{"compound": "monoclinic ZrO2", "system": "Cl_O-La_Zr associate, charge +1, spin 1/2, on the O site with 3 Zr at a mean 2.09 Å, about C1 symmetry, nucleus: Zr with 6 O at 2.04 to 2.23 Å and 1 Cl at 2.60 Å, 4.94 Å from the atom with the most spin", "method": "HSE06", "remark": "this charge is never the stable one", "⁹¹Zr quadrupole coupling constant C_Q [MHz]": -45.7, "nuclear quadrupole coupling asymmetry η": 0.35, "Voronoi atomic spin population ρ [electrons]": 0.016, "PAW-sphere s spin population of the atom [electrons]": 0.002, "net p-electron spin within the atom's projector augmented-wave sphere [electrons]": 0.002, "d contribution to the site's PAW-sphere spin magnetisation [electrons]": 0.005}